{"formula": "Ba3SrTa2O9", "sg": "P-3m1, #164", "case": "+2.4% biaxial strain in (10-10), no Poisson relaxation", "xc": "r2SCAN", "frequency of the lowest Γ-point optical mode (negative values denote imaginary frequencies) [cm^-1]": -78.72}
{"formula": "Ba2IrO4", "sg": "I4/mmm", "xc": "PBEsol", "frequency of the lowest Γ-point optical mode (negative values denote imaginary frequencies) [cm^-1]": 94.85}
{"formula": "LaAgCdSb2", "sg": "P3m1", "xc": "PBEsol", "frequency of the lowest Γ-point optical mode (negative values denote imaginary frequencies) [cm^-1]": 42.15}
{"formula": "SrB2PtO6", "sg": "R-3, #148", "case": "6 GPa", "xc": "PBEsol", "frequency of the lowest Γ-point optical mode (negative values denote imaginary frequencies) [cm^-1]": 126.2, "⟨ε∞⟩": 4.466, "n∞ (orientational average)": 2.113, "birefringence n∥ − n⊥ relative to the optic axis": -0.395}
{"formula": "calcium metatantalate (CaTa2O6)", "sg": "C2/m, #12", "xc": "PET-OMAD-S (machine-learned potential)", "frequency of the lowest Γ-point optical mode (negative values denote imaginary frequencies) [cm^-1]": 112.5, "Tr(κL)/3 at 300 K [W/m-K]": 5.978, "directionally averaged lattice thermal conductivity at 300 K without isotope scattering [W/m-K]": 5.990}
{"formula": "SnGeSi6", "sg": "Pm", "case": "+2.25% shear strain between [100] and [001]", "xc": "LDA", "frequency of the lowest Γ-point optical mode (negative values denote imaginary frequencies) [cm^-1]": 52.11}
{"formula": "NaMgAgF6", "sg": "P312, #149", "xc": "SevenNet-l3i5 (machine-learned potential)", "frequency of the lowest Γ-point optical mode (negative values denote imaginary frequencies) [cm^-1]": 121.7}
{"formula": "beta-tin", "sg": "I41/amd, #141", "case": "uniaxial strain ∥ [100]: +1.5%", "xc": "HSE06", "frequency of the lowest Γ-point optical mode (negative values denote imaginary frequencies) [cm^-1]": 45.14}
{"formula": "R-31 (CH2ClF)", "sg": "P21, #4", "xc": "PBEsol+D3", "frequency of the lowest Γ-point optical mode (negative values denote imaginary frequencies) [cm^-1]": 69.40}
{"formula": "InB3P3Sb", "sg": "P3m1, #156", "xc": "SevenNet-0 (machine-learned potential)", "frequency of the lowest Γ-point optical mode (negative values denote imaginary frequencies) [cm^-1]": 47.07}
{"formula": "Pb2Ti3O8", "sg": "C2/m, #12", "case": "(010) in-plane biaxial strain of +1%", "xc": "r2SCAN", "frequency of the lowest Γ-point optical mode (negative values denote imaginary frequencies) [cm^-1]": 70.16, "⟨ε∞⟩": 5.499, "n∞ (orientational average)": 2.345}
{"formula": "SrMgCdN2", "sg": "I4mm", "case": "on the lattice of SrMgZnN2", "xc": "PBEsol", "frequency of the lowest Γ-point optical mode (negative values denote imaginary frequencies) [cm^-1]": -206.2}